First-principles data

Formula, System, Method, Remark, Y 3d5/2 binding energy shift relative to the substrate peak [eV]
"hydroxylated bixbyite Y2O3(111), with 3.1 bridging OH per nm²", "surface Y atom (bonded to 5 O, and to N of the adsorbate; 1.1 Å below the adsorbate-free surface's top heavy atom) beside the adsorbed product of the step OH* + aniline → NHPh* + H2O, coverage 0.52 per nm²", HSE06 ΔSCF on r²SCAN+rVV10 geometries, "its lab check passed, but had no case like this; the product may have lower forms; less sure for a transition metal in a compound", 0.36